Calculated properties

Q: What does RPBE on rescaled r2SCAN geometries give for interstitial P in RhSi [Pnma] (P takes a site of Si and pushes that atom out, under 1 bar of P2, if no compound forms) (remark: not checked against measurements; the lowest interstitial has a host atom off its site, which may take a high barrier to reach; in the undisturbed crystal it would dissolve less, bind to vacancies more strongly and perhaps move faster)?
A: The log10 of the equilibrium concentration of dissolved P in atoms per host atom at 100 °C is -30.2, the log10 of the equilibrium concentration of dissolved P in atoms per host atom at 400 °C is -18.7 and the log10 of the equilibrium concentration of dissolved P in atoms per host atom at 800 °C is -13.3.

Task: estimate the DFT (r2SCAN) result for interstitial P (Pᵢ) in ZrN [Fm3̄m, cubic] (P kicks out one N and occupies its site, P2 partial pressure of 1 bar, neglecting compound formation) (remark: not checked against measurements).
Answer: log10 of the equilibrium concentration of dissolved P in atoms per host atom at 100 °C -69.1, log10 of the equilibrium concentration of dissolved P in atoms per host atom at 400 °C -40.3 and log10 of the equilibrium concentration of dissolved P in atoms per host atom at 800 °C -26.9